First-principles data

- V6GaPb (space group Pm-3): PET-OMat-S (machine-learned potential) K0 139 GPa